First-principles data

| compound | symmetry | case | functional | remark | result |
|---|---|---|---|---|---|
| Mg2LaAu4Zn | R-3m | (11-20) surface, 9.0 Å film | HSE | doubtful: it includes the strain energy of another functional's geometry | surface energy γ 0.91 J/m^2 |
| C6MoTa4V | C2/m, monoclinic | - | r²SCAN | - | E_f -0.57 eV per atom |
| Al6Co2Ni3Rh | Amm2, orthorhombic | - | r²SCAN | - | lattice parameter a 2.860 Å; b 5.684 Å; unit-cell edge length c 17.51 Å |
| Ti2V2Mn | I4/mmm | (110) surface, 6.4 Å film | GGA-PBEsol | - | surface energy γ 2.55 J/m^2 |
| Li2O6PdTe | R3, rhombohedral | Br atom occupying a Te lattice site, 1 of 4 replaced | DFT-LDA | - | net spin magnetization integrated over the cell 0.999 Bohr magnetons; largest atomic spin magnetic moment 0.155 Bohr magnetons |
| C3CrTa2 | P-3m1, trigonal | - | GGA-PBEsol | - | DOS near EF (about ±0.4 eV) 0.479 states/eV per atom; spin polarization around the Fermi energy 25.97 %; largest atomic spin magnetic moment 1.580 Bohr magnetons |
| BaO8Rh4 | R-3m, rhombohedral | Se atom occupying an O lattice site (site 1 of 2), 1 of 16 replaced | GGA-PBEsol | - | substitutional energy 1.28 eV |
| Hf3PtAl3Ge2 | P31m | neutral Ge-on-Al antisite, 27-atom cell | GGA-PBEsol | - | DOS near EF (about ±0.4 eV) 0.563 states/eV per atom |
| ScAuO3 | Cmmm | Pb substituting for Au (site 2 of 2), 1 in 6 | optB86b-vdW | - | calculated largest gap near EF 1.214 eV; calculated highest occupied to lowest unoccupied eigenvalue gap 0.000 eV |
| Ga6La | P4/nbm, tetragonal | (101) surface, 11.8 Å thick layer | DFT-LDA | - | E_vac − EF 4.38 eV |
| NiY8 | P-62m, hexagonal | - | GGA-PBEsol | - | lattice parameter a 9.001 Å; unit-cell edge length c 3.605 Å |
| MnO4W | P-1, triclinic | neutral Mn on the W site, supercell size: 36 atoms | PBEsol+DMFT | - | maximum long-time d-shell magnetic moment in the paramagnetic phase 4.823 Bohr magnetons; maximum short-time (τ = 0) d-shell moment 4.841 Bohr magnetons |
| Ag7Au5 | Pmm2, orthorhombic | neutral Ag vacancy defect (site 2 of 5), supercell size: 36 atoms | r²SCAN | - | DOS near EF (about ±0.4 eV) 0.268 states/eV per atom |
| CsKSb3 | Fmmm, orthorhombic | neutral K vacancy defect, supercell size: 30 atoms | GAM | doubtful | net spin magnetization integrated over the cell 0.000 Bohr magnetons; largest atomic spin magnetic moment 0.000 Bohr magnetons |
| Al3HfNiRh2Zr2 | Cm, monoclinic | neutral Al vacancy defect (site 1 of 2), supercell size: 27 atoms, reference: pure elements | GGA-PBEsol | - | defect formation energy 2.88 eV |
| Cu2O4Sc | C2/c, monoclinic | - | vdW-DF2 | doubtful: the cells may differ in a second way, such as a distortion that only some of them made, so their differences needn't come from the stated change | DOS near EF (about ±0.4 eV) 0.393 states/eV per atom; spin polarization around the Fermi energy 32.17 %; largest atomic spin magnetic moment 0.240 Bohr magnetons |
| AuCsTe | Pmma, orthorhombic | neutral Au on the Cs site, supercell size: 24 atoms, reference: pure elements | r2SCAN+D4 | - | defect formation energy 3.05 eV |
| GaNi2Si | P4/mmm, tetragonal | - | WC | - | DOS near EF (about ±0.2 eV) 0.240 states/eV per atom; average Fermi velocity 7.817 10⁵ m/s |
| Cd2HgZn2S5 | Cm | (010) surface, 6.0 Å film | HSE | - | ionisation energy 6.43 eV |
| ordered Sr0.5Ca0.5Si2 | I-4m2, tetragonal | (100) surface, 8.6 Å thick layer | DFT-LDA | - | E_vac − EF 3.06 eV |
| Cl2HLa | P63/mmc, hexagonal | neutral La vacancy defect, supercell size: 32 atoms | DD-r2SCANH | - | calculated largest gap near EF 4.008 eV; calculated highest occupied to lowest unoccupied eigenvalue gap 4.008 eV; net spin magnetization integrated over the cell 1 Bohr magnetons; largest atomic spin magnetic moment 0.511 Bohr magnetons |
| BaSiSr | Pnma, orthorhombic | Y atom occupying a Ba lattice site, 1 of 8 replaced | r²SCAN | - | net spin magnetization integrated over the cell 0.926 Bohr magnetons; largest atomic spin magnetic moment 0.148 Bohr magnetons |
| Ga3RhY2 | P63/mmc, hexagonal | (10-10) surface, 9.4 Å thick layer | HSE | doubtful: it includes the strain energy of another functional's geometry | surface energy γ 1.15 J/m^2 |
| Al5Pd6 | C2/m, monoclinic | - | HISS | - | DOS near EF (about ±0.4 eV) 0.283 states/eV per atom |